Calculated properties

zinc-blende SiGe [F-43m], B on Si's site next to interstitial F, an ordered alloy, charge -1, spin 1/2, about C3v symmetry, nucleus: Ge with 1 F at 2.20 Å and 3 Si at 2.36 Å, with the most spin / HSE06 (remark: this charge is never the stable one; probably depends on the cell's size; the isotropic part lacks core polarization) / ⁷³Ge Fermi contact hyperfine interaction: -55.8 MHz / ⁷³Ge dipolar hyperfine constant T (A∥ = a_iso + 2T): -15.7 MHz
β-silicon nitride, magnesium dopant on a silicon site paired with a germanium dopant on a silicon site, charge -1, spin 1/2, about Cs symmetry, nucleus: Ge with 4 N at 1.81 to 1.82 Å, part of the defect, 1.82 Å from the atom with the most spin / r²SCAN on HSE06 geometries (remark: the isotropic part lacks core polarization) / ⁷³Ge Fermi contact hyperfine interaction: 14.2 MHz / ⁷³Ge dipolar hyperfine constant T (A∥ = a_iso + 2T): 0.56 MHz
Ge (germanium), fluorine in an interstitial position paired with a vacancy, at the measured lattice, charge -1, spin 1, about Cs symmetry, nucleus: Ge with 4 Ge at 2.45 to 2.53 Å, 4.39 Å from the atom with the most spin, mean of 2 alike / DD-PBE0 on HSE06 geometries (remark: the ground state is unsure; probably depends on the cell's size; the isotropic part lacks core polarization) / ⁷³Ge Fermi contact hyperfine interaction: -14.6 MHz / ⁷³Ge dipolar hyperfine constant T (A∥ = a_iso + 2T): -1.14 MHz
cubic yttria [Ia-3], oxygen vacancy paired with a germanium dopant on an yttrium site, charge -2, spin 1/2, on the Y site with 6 O at a mean 2.28 Å, about C1 symmetry, nucleus: Ge with 1 O at 1.93 Å and 1 Y at 2.94 Å, part of the defect and with the most spin / r²SCAN on HSE06 geometries (remark: the isotropic part lacks core polarization) / ⁷³Ge Fermi contact hyperfine interaction: -93.2 MHz / ⁷³Ge dipolar hyperfine constant T (A∥ = a_iso + 2T): -30.3 MHz
Si (silicon), germanium on a lattice site paired with gold on a lattice site, charge 0, spin 3/2, about C3v symmetry, nucleus: Ge with 3 Si at 2.38 Å and 1 Au at 2.52 Å, part of the defect, 2.52 Å from the atom with the most spin / DD-PBE0 on HSE06 geometries (remark: the ground state is unsure; the isotropic part lacks core polarization) / ⁷³Ge Fermi contact hyperfine interaction: -13.5 MHz / ⁷³Ge dipolar hyperfine constant T (A∥ = a_iso + 2T): -4.62 MHz
A-lanthana, germanium dopant on a lanthanum site paired with a fluorine dopant on an oxygen site, charge +1, spin 1/2, on the O site with 6 La at a mean 2.73 Å, about Cs symmetry, nucleus: Ge with 4 O at 1.88 to 1.93 Å, part of the defect and with the most spin / PBEsol on HSE06 geometries (remark: this charge is never the stable one; the isotropic part lacks core polarization) / ⁷³Ge Fermi contact hyperfine interaction: -644 MHz / ⁷³Ge dipolar hyperfine constant T (A∥ = a_iso + 2T): -9.61 MHz
argutite (germania), yttrium dopant on a germanium site, charge +1, spin 1, about C2v symmetry, nucleus: Ge with 6 O at 1.83 to 1.98 Å, 1.98 Å from the atom with the most spin, mean of 2 alike / HSE06 (remark: the isotropic part lacks core polarization) / ⁷³Ge Fermi contact hyperfine interaction: 3.56 MHz / ⁷³Ge dipolar hyperfine constant T (A∥ = a_iso + 2T): 0.09 MHz
InP (indium(III) phosphide), germanium dopant on a phosphorus site, charge 0, spin 1/2, about C1 symmetry, nucleus: Ge with 4 In at 2.57 to 2.70 Å, part of the defect and with the most spin / HSE06 (remark: sensitive to the k-mesh; the isotropic part lacks core polarization) / ⁷³Ge Fermi contact hyperfine interaction: 8.19 MHz / ⁷³Ge dipolar hyperfine constant T (A∥ = a_iso + 2T): -16.8 MHz